First-principles data

| Formula | Space group | Case | Theory | Result | experiment |
|---|---|---|---|---|---|
| AgSbI4 | P2/m | - | r²SCAN+rVV10 | magnetization M 0.00 μ_B/atom | - |
| Li2CoBr4 | Cmmm | - | r²SCAN+U | ρ_calc 4.04 g/cc; energy relative to the most stable decomposition products 6 meV atom⁻¹ | - |
| VCsH3 | P6_3/mmc | transition: Néel | r²SCAN+rVV10 fit to orders | Curie-Weiss temperature from energy mapping -1569 K; magnon bandwidth from energy mapping 248 meV; magnon velocity from energy mapping 92.7 km/s | - |
| BaReO3Cl3 | R3 | - | r²SCAN+rVV10 | ρ_calc 4.40 g/cc; energy relative to the most stable decomposition products 65 meV atom⁻¹; cohesive energy E_c 4.84 eV atom⁻¹ | - |
| BiRbF4 | I4_1md | - | DFT-r2SCAN | ΔE_f -2.74 eV atom⁻¹ | - |
| hexagonal BiRb3 | - | - | r²SCAN+rVV10 | average volume per atom 50.3 Å^3/atom | - |
| ScNaS2 | R-3m | - | r²SCAN+rVV10 | average volume per atom 19.7 Å^3/atom | - |
| V3Si | P63/mmc | - | DFT-PBE | ρ_calc 5.67 g/cc; energy relative to the most stable decomposition products 176 meV atom⁻¹; cohesive energy E_c 5.47 eV atom⁻¹; DOS at the Fermi level 1.28 per eV per atom | V3Si (Pm-3n): density 5.73 g/cm³ |
| CdRhH | P4/mmm | - | DFT-r2SCAN | magnetization M 0.00 μ_B/atom | - |
| AuCuI4 | P4_2/mcm | - | DFT-HSE06 | theoretical band gap E_g 1.11 eV | - |
| ditantalum silicide | I4/mcm | - | DFT-PBE | ΔE_f -0.56 eV atom⁻¹ | formation enthalpy -125.6 kJ/mol (tetragonal) |
| NH4PBr4 | C2/m | - | r²SCAN+D4 | theoretical E_g (direct) 3.34 eV | - |
| CoTiO2(OH)3 | P1 | - | r²SCAN+rVV10 | ρ_calc 3.69 g/cc; energy relative to the most stable decomposition products 60 meV atom⁻¹; cohesive energy E_c 4.91 eV atom⁻¹ | - |
| Bi2GdO4Cl | P4/mmm | - | DFT-PBE | ΔE_f -2.00 eV atom⁻¹ | - |
| Ti3Os | Pm-3n | - | DFT-r2SCAN | magnetization M 0.00 μ_B/atom | - |
| RuMn3C | P-4m2 | - | DFT-r2SCAN | ρ_calc 7.75 g/cc; energy relative to the most stable decomposition products 148 meV atom⁻¹; cohesive energy E_c 4.69 eV atom⁻¹; DOS at the Fermi level 0.84 per eV per atom | - |
| AuPd2CaGe | P4/nmm | - | DFT-r2SCAN | ρ_calc 9.05 g/cc; cohesive energy E_c 4.17 eV atom⁻¹; DOS at the Fermi level 0.38 per eV per atom | - |
| sodium hexahydroaluminate | P2_1/c | - | DFT-PBE | modulus of rigidity 19.4 GPa; Young's modulus 48 GPa | - |
| GdNaK2F6 | Fm-3m | - | DFT-r2SCAN | B_0 37 GPa | - |
| PtIrF8 | C2 | - | DFT-PBE | ΔE_f -1.31 eV atom⁻¹ | - |
| PtSnI6 | R3 | gap: HSE06, wavelength: 589, thickness: 500 | r²SCAN+rVV10 with independent particles and HSE06's gap, at long wavelengths | static refractive index in the independent-particle approximation 3.03; zero-frequency birefringence at the independent-particle level 0.068 | - |
| Cs2AgCl4 | Cmmm | - | HSEsol | theoretical E_g (direct) 0.56 eV; ρ_calc 3.87 g/cc; energy relative to the most stable decomposition products 10 meV atom⁻¹ | - |
| AlMn2TiC2 | P6_3/mmc | - | DFT-r2SCAN | max. atomic moment 2.08 μB; magnetic polarization J 0.00 T; magnitude of the spin polarisation of the Fermi-level density of states 0.0 %; E(lowest non-FM order) − E(FM) -40 meV per magnetic atom | - |
| BiBa2O3I | P2_1 | - | r²SCAN+rVV10 | ρ_calc 6.43 g/cc; energy relative to the most stable decomposition products -11 meV atom⁻¹; cohesive energy E_c 4.73 eV atom⁻¹ | - |
| TlFeCrF6 | I-4m2 | - | PBE+U | magnetization M 0.78 μ_B/atom | - |
| BeRh2 | I4/mmm | - | DFT-r2SCAN | ρ_calc 10.22 g/cc; cohesive energy E_c 5.27 eV atom⁻¹; DOS at the Fermi level 1.031 per eV per atom | - |
| Mn2CsPO | I4mm | - | r²SCAN+rVV10 | max. atomic moment 3.61 μB; magnetic polarization J 0.00 T; E(lowest non-FM order) − E(FM) -530 meV per magnetic atom | - |
| MnReBr6 | P-31m | - | r²SCAN+U | ρ_calc 4.67 g/cc; energy relative to the most stable decomposition products -1 meV atom⁻¹ | - |
| MnKCs2F6 | I4/mmm | - | r²SCAN+U+rVV10 | ΔE_f -3.05 eV atom⁻¹ | - |
| Ga6Fe6Sc | Immm | - | DFT-PBE | max. atomic moment 1.93 μB; magnetic polarization J 0.70 T; magnitude of the spin polarisation of the Fermi-level density of states 36 %; E(lowest non-FM order) − E(FM) 13 meV per magnetic atom | - |
| AgHg2GaF6 | P-1 | - | DFT-r2SCAN | magnetization M 0.00 μ_B/atom | - |
| Mn2NaAsSe | I4mm | transition: Néel | r²SCAN fit to orders, Monte Carlo | T_N (fit to magnetic configurations) 664 K | - |